First-principles data

We ran HSE06+D3 on HfZr2S5Te in P1 (-2% biaxial strain in the (001) plane) and found that its calculated band gap is 1.07 eV.

When C12H4Cl4S4 in P21/c (at 2 GPa) is calculated with rVV10, the calculated band gap is 2.04 eV.

We ran HSE06 on La6C2InSb in Fm-3m and found that its calculated band gap is 0.00 eV.

We ran HSE06 on Ga3B2Sb5 in I-4m2 (on the lattice of Al3B2Sb5) and found that its calculated band gap is 0.56 eV.

We ran r²SCAN on TaVNi6 in Pmm2 (+3.6% biaxial strain in the (010) plane) and found that its calculated band gap is 0.00 eV.

When InGaAlSb3 in I4mm is calculated with PBEsol, the calculated band gap is 0.00 eV.

When BiAsSe in Pnma is calculated with LDA (VWN), the calculated band gap is 0.00 eV.

When Nb6FeBi2 in P-62m (-1.5% biaxial strain in the (11-20) plane) is calculated with HSEsol+SOC, the calculated band gap is 0.00 eV.

We ran HSE06 on MnPt4Ni4 in I4/mmm and found that its calculated band gap is 0.00 eV.

We ran HSE06 on KPH in P1 (+3% uniaxial strain along [100]) and found that its calculated band gap is 2.85 eV.

We ran DD-r2SCANH on Mg4SSe3 in Amm2 (+3.6% biaxial strain in the (001) plane) and found that its calculated band gap is 4.28 eV.

When NaClF in I4/mmm (+0.8% biaxial strain in the (110) plane) is calculated with SCAN0, the calculated band gap is 4.58 eV.